{"compound": "Ba3Lu2Se6", "space_group": "I4/mmm", "method": "r2SCAN+D3(BJ)-ATM", "remark": "without LO-TO splitting", "highest zone-center phonon frequency [cm⁻¹]": 238}
{"compound": "TaVMn4Ga2", "space_group": "I4/mmm", "method": "PBEsol+SOC", "remark": "doubtful", "density of states within about 0.2 eV of the Fermi level [states/eV per atom]": 0.703, "largest spin moment on one atom [μB]": 1.741, "largest orbital moment on one atom, in size [μB]": 0.046}